First-principles data

gas-phase abstraction Ru(PhEt)(chd) + CH3 → Ru(cyclo[CH2CHCHCHCHCH])(PhEt) + CH4, PhEt: ethylbenzene, chd: 1,3-cyclohexadiene | PBE0-D3(BJ)//ωB97X-D3(BJ) (remark: the same calculation in ωB97M-V missed its lab check on activation energies) | activation enthalpy at 298 K (from separated reactants, doublet path): 18.0 kJ/mol
gas-phase reaction MoO2I2 + SiH4 → MoO2HI + SiH3I | CCSD(T)//PBE0-D3(BJ) (remark: not checked against measurements) | activation enthalpy at 298 K (one step, from separated reactants): 113.5 kJ/mol
gas-phase ligand exchange MoH2Cp2 + AlH3 → MoH3Cp + AlH2Cp | PW6B95-D3(BJ)//ωB97X-D3(BJ) (remark: not checked against measurements; the saddle lies below the separated products) | activation enthalpy at 298 K (from separated reactants, triplet path): 80.2 kJ/mol
gas-phase reaction Cu(NEt2) → Cu(NHEt) + C2H4 | CCSD(T)//PBE0-D3(BJ) (remark: not checked against measurements) | activation enthalpy at 298 K (one step): 222.1 kJ/mol